Simulation summary

SevenNet-l3i5 (machine-learned potential) run on wurtzite-stannite Cu2CdSiSe4, +3% [010] uniaxial strain finished: cell volume per atom = 23.4 Å³ per atom